DFT results

We ran r²SCAN+SOC on ZrPt2In (Pm-3m, No. 221) (remark: doubtful: it includes the strain energy of another functional's geometry) and found that its formation enthalpy is -0.8 eV/atom.

When BeZnSeTe (Ima2, No. 46) is calculated with HSE06 hybrid DFT, the formation enthalpy is -0.7 eV/atom.

When BAl2Sb2As (P3m1, No. 156) is calculated with r²SCAN-L, the formation enthalpy is 0.2 eV/atom.

When Ag2ZnSnS3Te (Cm, No. 8) (Cm ordering, 67% unlike pairs) is calculated with GGA-PBEsol, the formation enthalpy is -0.3 eV/atom.

When SnPt2S2Se4 (P3m1, No. 156) is calculated with DFT-LDA (remark: doubtful: it includes the strain energy of another functional's geometry), the formation enthalpy is -0.4 eV/atom.

We ran GGA-PBEsol on Ca2ScAgTe4 (P2/m, No. 10) and found that its formation enthalpy is -1.1 eV/atom.

We ran HSE06 hybrid DFT on IrSbTe (Pmn21) (remark: doubtful: it includes the strain energy of another functional's geometry) and found that its formation enthalpy is -0.6 eV/atom.

When Ba2AuNiSb2 (P-6m2, No. 187) is calculated with GAM, the formation enthalpy is -0.5 eV/atom.

When RhPtNiGa (F-43m, No. 216) is calculated with PET-OMat-S (machine-learned potential), the formation enthalpy is -0.4 eV/atom.

We ran r2SCAN meta-GGA on Na2TiN2 (P-3m1, No. 164) and found that its formation enthalpy is -0.7 eV/atom.

We ran r2SCAN meta-GGA on TlCaF3 (Pm-3m) (remark: doubtful: two programs disagree under PBEsol) and found that its formation enthalpy is -3.3 eV/atom.

We ran WC on WMn2 (Fd-3m, No. 227) (remark: doubtful: it includes the strain energy of another functional's geometry) and found that its formation enthalpy is -0.1 eV/atom.